triclinic C10H20CaN2O8S2 (100) (P-1), terminated by O over H (out of OH), half a layer of H, S, C, H, O (out of OH), 2 H, O, C and H, from the bulk band edges
functional: r2SCAN+rVV10
valence band maximum below the vacuum level: 8.1 eV

monoclinic AlH2P3O10·2H2O (100) (P2/c), terminated by H over H and 2 O, from the bulk band edges
functional: r2SCAN+rVV10
valence band maximum below the vacuum level: 8.3 eV

orthorhombic Ho(TeO3)Cl (101) (Pnma), terminated by O over Te and Cl, from the bulk band edges
functional: r²SCAN
remark: 4f levels left out
valence band maximum below the vacuum level: 7.6 eV

trigonal Ba2SrO3 (10-12) (P-3m1), terminated by Ba2SrO3 over Ba2SrO3, from the bulk band edges
functional: r²SCAN
valence band maximum below the vacuum level: 3.6 eV

monoclinic Ca2Fe7O11 (11-1) (C2/m), terminated by CaFeO2 over O, from the bulk band edges
functional: r²SCAN
valence band maximum below the vacuum level: 2.7 eV

monoclinic Ag2RuO2F4 (20-1) (C2/m), terminated by 2 F over Ag, from the bulk band edges
functional: HSE06
valence band maximum below the vacuum level: 8.4 eV

monoclinic La3Y13O24 (21-1) (C2), terminated by 3 O over 6 O, from the bulk band edges
functional: HSE06
valence band maximum below the vacuum level: 6.4 eV

Ba3CdTa2O9 (P-3m1), (0001) surface, ending in half a plane of Cd over Ba, from the bulk band edges
functional: r²SCAN
valence band maximum below the vacuum level: 4.2 eV

SrIr2O6 (P-31m), (2-1-14) surface, ending in SrO (out of SrIr2O2) over 2 O, Ir2O (out of SrIr2O2) and 2 O, from the bulk band edges
functional: HSE06
valence band maximum below the vacuum level: 5.6 eV

monoclinic Ca2O(SO4) (C2/m), (20-1) surface plane, terminated by 2 O over S, from the bulk band edges
functional: r²SCAN
valence band maximum below the vacuum level: 4.8 eV

monoclinic Ba3In2P4 (110) (C2/c), terminated by InP over Ba, from the bulk band edges
functional: r2SCAN+rVV10
valence band maximum below the vacuum level: 3.7 eV

orthorhombic LaCuZr2N4 (130) (Cmcm), terminated by half a layer of Cu over LaN, from the bulk band edges
functional: r²SCAN
valence band maximum below the vacuum level: 3.2 eV

monoclinic AgMn(PO4)2 (10-1) (C2/m), terminated by O over O and 2 O, from the bulk band edges
functional: r²SCAN
valence band maximum below the vacuum level: 8.1 eV

BaMg2Si2O7 (C2/c), (11-2) surface, ending in Ba (out of BaO) over Ba, O (out of BaO) and 4 O, from the bulk band edges
functional: r²SCAN
valence band maximum below the vacuum level: 5.9 eV

tetragonal manganese orthotitanate (100) (P4322), terminated by half a layer of O over 2 Mn, from the bulk band edges
functional: HSE06
valence band maximum below the vacuum level: 4.7 eV

RbGdS2 (R-3m), (10-14) surface, ending in S over RbGd, from the bulk band edges
functional: r2SCAN+rVV10
valence band maximum below the vacuum level: 4.9 eV

monoclinic SrTi2O5 (20-1) (C2), terminated by half a layer of Sr over O, from the bulk band edges
functional: HSE06
valence band maximum below the vacuum level: 5.8 eV

orthorhombic BaAg2Te2 (210) (Pnma), terminated by Te over Te and Ba, from the bulk band edges
functional: r2SCAN+rVV10
valence band maximum below the vacuum level: 4.6 eV

triclinic Cs2Al2O(PO4)2 (1-10) (P-1), terminated by O over Cs and P, from the bulk band edges
functional: HSE06
valence band maximum below the vacuum level: 8.0 eV

BaAs2 (Pc), (001) surface, ending in Ba over BaAs, from the bulk band edges
functional: HSE06
valence band maximum below the vacuum level: 3.4 eV